Task: estimate the DFT (r2SCAN) result for ordered BaSn0.5Si0.5As2 (space group C2/c).
Answer: net moment 0.00 μB/atom

Task: estimate the DFT (r2SCAN) result for the lutetium gallium nitride Lu3GaN (space group Pm-3m).
Answer: density 10.44 g/cm³, energy above competing phases 20 meV/atom, cohesive energy 5.20 eV/atom and states at Fermi level 0.35 per eV per atom

Q: What does DFT (r2SCAN) give for ordered Li2Hf0.75Ti0.25N2 (space group P3m1)?
A: The volume is 9.6 Å³/atom.

Task: estimate the a learned potential, on a structure that the potential relaxed and DFT didn't result for Ta4In2GaC2 (space group P-6m2).
Answer: volume by a learned potential, on a structure that it relaxed and DFT didn't 15.79 Å³ per atom, formation energy by a learned potential, on a structure that it relaxed and DFT didn't -0.501 eV per atom and energy above rivals by a learned potential, on a structure that it relaxed and DFT didn't 16 meV per atom

Task: estimate the r²SCAN+rVV10 result for the (001) surface of Sr2In2Ta3O10 (space group I4/mmm).
Answer: surface energy 0.53 J/m2

Task: estimate the r²SCAN+U result for B2HfNiO6 (space group R-3).
Answer: largest atomic moment 1.74 μB, magnetisation 0.00 T and lead of parallel spins over the best other order -1 meV per magnetic atom

Q: What does DFT (r2SCAN) give for the rubidium technetium oxide Rb2TcO4 (space group I4/mmm)?
A: The density is 5.01 g/cm³, the energy above competing phases is 117 meV/atom and the cohesive energy is 4.46 eV/atom.

Task: estimate the HSE06+D3 result for Mg2SnGeAs4 (space group I-42m).
Answer: volume 24.9 Å³/atom

Task: estimate the DFT (r2SCAN) result for the GeSe3Zn (210) surface (space group P2221).
Answer: surface energy 0.44 J/m2

Q: What does HSE06+D3 give for Cd3ZnTe4 (space group I-42m)?
A: The calculated least direct gap is 1.83 eV, the calculated band gap with spin-orbit coupling is 1.52 eV, the density is 5.95 g/cm³ and the energy above competing phases is 2 meV/atom.

Task: estimate the r²SCAN+rVV10 result for CuKPo3Th (space group Cmcm) (elements: metals) (remark: another defect is cheaper).
Answer: energy of the cheapest swap of two unlike atoms 2.02 eV

Q: What does DFT (r2SCAN) give for La2PbBi (space group Cmcm)?
A: The bulk modulus is 51 GPa.